Q: What does HSE06 give for Zr₃Ba₂O₈ (C2/m, monoclinic)?
A: The theoretical largest eigenvalue gap in the neighborhood of the Fermi level is 5.491 eV and the theoretical energy separation between the highest filled and lowest empty states is 5.491 eV.